DFT results

## AlBaGe in I4₁md, #109
DFT-PBEsol results
density of states N(E) averaged over approximately EF ± 0.2 eV: 0.666 states/eV per atom
Voigt–Reuss–Hill shear modulus: 32.80 GPa
Hill Young's modulus EH: 79.54 GPa
elastic stiffness coefficient c11: 69.31 GPa
elastic stiffness coefficient c12: 32.74 GPa
elastic stiffness coefficient c13: 25.69 GPa

## HfTaC2 in P4/nmm
DFT-PBEsol results
remark: without LO-TO splitting
top zone-centre optical mode: 628 1/cm